Q: What does RPBE//rev-vdW-DF2 give for the reaction CF3C(O)O* → CF3CO* + O* on Ir(211)?
A: The forward activation barrier from the adsorbed reactant is 1.53 eV.